Computed values

crystal; space group; case; functional; calculated widest band gap in the vicinity of the Fermi level [eV]; calculated E_gap (HOMO-LUMO) [eV]
beryllium zinc selenide Be2Zn3Se5; R3m, #160; neutral Be_Zn (site 2 of 3), 40-atom cell; DFT-HSE06; 3.057; 3.057